First-principles data

| formula | space group | case | theory | mean density of states in a window of roughly ±0.4 eV centred on EF [states/eV per atom] |
|---|---|---|---|---|
| Cr8Al3B | P422 | on the lattice of W8Al3B | LDA | 0.883 |